Task: estimate the HSE06 result for Sc on Si's site next to Ti on Si's site in 4H-SiC (P63mc) (4H polytype, charge 0, spin 1/2, on the quasi-cubic site of Si and the quasi-cubic site of Si, about C1 symmetry, nucleus: Sc with 4 C at 2.08 to 2.17 Å, part of the defect, 2.17 Å from the atom with the most spin) (remark: transition-metal guests' couplings missed their lab check).
Answer: principal ⁴⁵Sc hyperfine value (smallest in size) 30.6 MHz, principal ⁴⁵Sc hyperfine value (middle in size) 33.2 MHz, principal ⁴⁵Sc hyperfine value (largest in size) 125 MHz and core-polarization part of the isotropic ⁴⁵Sc hyperfine coupling -14.6 MHz

Task: estimate the HSE06 result for the Ga-Sc pair (GaMg–ScMg) in B1 MgO (charge +1, spin 1/2, about C2v symmetry, nucleus: Sc with 6 O at 2.09 to 2.12 Å, part of the defect, 3.07 Å from the atom with the most spin) (remark: transition-metal guests' couplings missed their lab check; this charge is never the stable one).
Answer: principal ⁴⁵Sc hyperfine value (smallest in size) 4.31 MHz, principal ⁴⁵Sc hyperfine value (middle in size) 4.71 MHz, principal ⁴⁵Sc hyperfine value (largest in size) 6.23 MHz and core-polarization part of the isotropic ⁴⁵Sc hyperfine coupling 0.61 MHz